Calculated properties

TASK predicts that interstitial H near the Si3N4/Si(001) interface (d = 1.6 Å into Si from interface 2, 2-fold Si coordination for q = +1, 1-fold for q = -1) (remark: one site in one model; the same calculation in HSE06 missed its lab check) has a U_eff (q = 0) of -0.31 eV.
r2SCAN gives a V_O centre in the near-interface region of the Al2O3/4H-SiC(0001) system (5.9 Å deep in a-Al2O3 on Si-face 4H-SiC (0001), interface 1, 3 Al neighbours) (remark: one site in one model; includes a wider rearrangement of the stack; not converged with the cell's size; a lower structure may be missing; the same calculation in HSE06 missed its lab check) a U_eff (q = +1) of -0.45 eV.
r2SCAN predicts that an O vacancy near the interface of SiO2 on Si0.5Ge0.5(001) strained to Si (0.7 Å into the amorphous SiO2 from interface 2, at a site bonded to 2 Si) (remark: one site in one model; the same calculation in HSE06 missed its lab check) has a U_eff (q = +1) of -1.65 eV.
HISS predicts that an O2 molecule at an interstitial site in amorphous InGaZnO with an In:Ga:Zn ratio of 3:1:2 (site beside a cavity, triplet O2 when q = 0, no metal–O bond at either end) (remark: a learned potential made the glass; not checked against measurements, and a related check on crystals missed; one site in one model; includes a lasting rearrangement of the glass) has an effective correlation energy U_eff of -0.82 eV.
r2SCAN predicts that a Ge dangling bond (backed by three O) near the interface of GeO2 on Ge(001) (3.6 Å into the amorphous GeO2 from interface 2) (remark: one site in one model; not converged with the cell's size; the same calculation in HSE06 missed its lab check) has a U_eff (q = 0) of 0.50 eV.
HISS gives a C vacancy near the interface of SiO2 on the polar faces of 4H-SiC (0.6 Å into the 4H-SiC from interface 2, the C face, (000-1), of 4H-SiC against SiO2, at a site bonded to 4 Si) (remark: one site in one model; the defect moves or rebonds away from this site; the same calculation in HSE06 missed its lab check) a U_eff (q = +1) of 0.68 eV and a U_eff (q = 0) of 0.99 eV.
r2SCAN predicts that a Si vacancy near the interface of SiO2 on Si0.75Ge0.25(110) strained to Si (4.5 Å into the Si0.75Ge0.25 from interface 2, at a site bonded to 1 Ge + 3 Si) (remark: one site in one model; a nearby site is lower; a lower state of another sort isn't counted; a broken-symmetry spin state; the same calculation in HSE06 missed its lab check) has a U_eff (q = +1) of 0.30 eV and a U_eff (q = -1) of 0.36 eV.
HSE06 (relaxed in HSE06) gives an O2 molecule at an interstitial site in amorphous InGaZnO with an In:Ga:Zn ratio of 1:3:2 (site beside a cavity, triplet O2 when q = 0, no metal–O bond at either end) (remark: a learned potential made the glass; not checked against measurements, and a related check on crystals missed; one site in one model) an effective correlation energy U_eff of 0.84 eV.
HISS predicts that N_O in a-InGaZnO4 (O site originally coordinated by two Ga at 1.83 and 1.85 Å and one Zn at 1.96 Å) (remark: a learned potential made the glass; not checked against measurements, and a related check on crystals missed; a single hole may be bound too weakly; one site in one model) has an effective correlation energy U_eff of 1.09 eV.
HSE06 (relaxed in HSE06) predicts that interstitial O in amorphous In-Ga oxide (In:Ga = 3:1) (at a site where it rests at charge 0 as a peroxide ion, with O bonded to In at 2.20 Å, In at 2.24 Å, and O bonded to Ga at 1.89 Å, In at 2.14 Å) (remark: a learned potential made the glass; not checked against measurements, and a related check on crystals missed; one site in one model) has an effective correlation energy U_eff of -0.51 eV.
r2SCAN gives self-trapped holes (a peroxide at charge +2) in amorphous In-Ga-Zn oxide (In:Ga:Zn = 1:1:2) (on atoms within a few Å of an O site at the top of the valence band, originally bonded to Zn at 1.88 Å, Zn at 1.90 Å, Zn at 1.91 Å) (remark: a learned potential made the glass; not checked against measurements, and a related check on crystals missed; a single hole may be bound too weakly; one site in one model; includes a lasting rearrangement of the glass; the holes would rather be in the valence band) an effective correlation energy U_eff of 0.30 eV.
HISS gives O interstitial in amorphous Ga-Zn-O (Ga:Zn = 2:1) (site relaxing to a peroxide at q = 0, first O: d(O–Ga) = 1.86, 1.92 Å, second O: d(O–Ga) = 2.04 Å, d(O–Zn) = 2.11 Å) (remark: a learned potential made the glass; not checked against measurements, and a related check on crystals missed; a single hole may be bound too weakly; one site in one model; a lower form of another sort isn't counted) an effective correlation energy U_eff of -0.94 eV.
r2SCAN predicts that a Si dangling bond (backed by three Si, a centre of the Pb family) near the interface of SiO2 on Si(001) (model 2) (1.3 Å into the Si from interface 2) (remark: one site in one model; the same calculation in HSE06 failed its lab check) has a U_eff (q = 0) of 0.88 eV.
HISS predicts that nitrogen vacancy near the Si4O5N2/Si(001) interface (0.1 Å from interface 2 in a-Si4O5N2, coordinated by 3 Si) (remark: one site in one model; the defect moves or rebonds away from this site; includes a wider rearrangement of the stack; the same calculation in HSE06 missed its lab check) has a U_eff (q = 0) of -0.32 eV.
HSE06 predicts that O interstitial in amorphous In-Ga-O (In:Ga = 1:2) (O_a–O_b peroxo species when q = 0, r(O_a–Ga) = 2.00 Å, r(O_a–In) = 2.27 Å, r(O_b–Ga) = 1.91, 2.02 Å) (remark: a learned potential made the glass; not checked against measurements, and a related check on crystals missed; a single hole may be bound too weakly; one site in one model) has an effective correlation energy U_eff of -0.14 eV.
HISS predicts that an O vacancy near the interface of monoclinic HfO2(001) on amorphous SiO2 (2.0 Å into the amorphous SiO2 from interface 1, at a site bonded to 2 Si) (remark: one site in one model; a nearby site is lower; a lower state of another sort isn't counted; the same calculation in HSE06 missed its lab check) has a U_eff (q = +1) of -0.08 eV.